- Ga4N3As (Cm): DFT (LDA) D(E) averaged from about 0.2 eV below to about 0.2 eV above EF 0.073 states/eV per atom